Computed values

1. amorphous InGaZnO₄ quenched at 3 K/ps, O atom (bonded to 3 In and 1 Zn; 2.58 Å from the defect) at an O vacancy holding one H (charge +1; as H on metal; the missing O was bonded to 2 Ga and 1 Zn; nearest metals Ga at 1.8 Å, Ga at 2.0 Å, Zn at 2.7 Å, Zn at 2.9 Å and Zn at 3.2 Å): r2SCAN (remark: such values missed their lab check; a learned potential made the glass) NQCC C_Q for ¹⁷O 1.82 MHz, EFG asymmetry parameter η 0.84